DFT results

bare MgO(100), surface Mg atom (bonded to 5 O, and to O of the adsorbate; 0.1 Å above the adsorbate-free surface's top heavy atom; one of 2 alike) beside intact adsorbed CO2, coverage 0.71 per nm² by r²SCAN on r²SCAN+rVV10 geometries => Bader charge of Mg (ground state) 1.69 e, Bader charge of Mg (with the core hole, counting its charge) 2.29 e